First-principles data

| compound | case | functional | remark | result |
|---|---|---|---|---|
| clean Ta(110) surface | surface Ta atom (bonded to 2 H and 10 Ta, and to C and Si of the adsorbate; 0.2 Å above the adsorbate-free surface's top heavy atom) beside reacted SiHMe3 (split into C3H9Si (on Ta) and H (on Ta)), coverage 0.81 per nm² | r²SCAN ΔSCF on r²SCAN+rVV10 geometries | its lab check passed, but had no case like this; other products may be lower | Ta 4f7/2 binding energy (referenced to the Fermi level, calibrated to one measured line) 22.28 eV; E_B(Ta 4f7/2) − E_B(substrate Ta 4f7/2) 0.71 eV; Ta 4f7/2 CLS in the initial-state approximation, relative to the substrate peak 0.78 eV; ΔBE_final(Ta 4f7/2) vs. substrate peak -0.07 eV |
| AlMe2(OiPr) adsorbed on fluorinated rutile TiO2(110), with 5.2 terminal F and 5.2 bridging F per nm² | coverage 0.87 per nm², reacted: split into AlC3H7O (on F and O) and C2H6 (unbound), 2 Al-C bonds opened and 1 C-C bond formed | RPBE-D3//r²SCAN+rVV10 | not checked against measurements; electrons probably enter the slab's conduction band, so it's sensitive to the cell and method; depends on the slab's thickness; counts from the monomer, though the vapour can be largely dimers; the surface is metastable, as it has a lower form; other products may be lower | reactive adsorption energy from the gas (negative if exothermic) -4.27 eV |